Simulation summary

Compound & Space group & Case & Method & Remark & κ_ph ∥ c at room temperature [W/mK] & observed \\
\hline
Al₂GaN₃ & #139 & -1.6% (001) biaxial strain & PBEsol & doubtful & 21.84 & - \\
ZnMgO₂ & #129 & at a pressure of 4.5 GPa & PBEsol & doubtful: two programs disagree under PBEsol & 13.20 & - \\
SnGa₄Sb₂Te & #121 & - & PBEsol & doubtful & 11.49 & - \\
AlIn₅P₆ & #115 & - & r2SCAN & doubtful & 22.76 & - \\
Ta₂SrO₆ & #123 & - & r2SCAN & doubtful: two programs disagree under PBEsol & 5.813 & - \\
Mg2CdO3 & P-3m1 & -0.8% biaxial strain in the (10-10) plane & r2SCAN & doubtful & 8.955 & - \\
MgCd₃STe₃ & #160 & - & PBEsol & doubtful & 2.802 & - \\
Al₅InN₆ & #156 & - & PBEsol & doubtful & 29.71 & - \\
LaGe₂TaO₈ & #82 & - & r2SCAN & doubtful & 1.828 & - \\
CdCsAs & #129 & - & PBEsol & doubtful: two programs disagree under PBEsol & 0.606 & - \\
wurtzite SiC & - & uniaxial strain ε = +1.6% along [11̄00] & r2SCAN & doubtful: two programs disagree under PBEsol & 375.7 & unstrained SiC (4H, P63mc): thermal conductivity = 345 W/(m K) (single crystal, along c, 300 K, semi-insulating) \\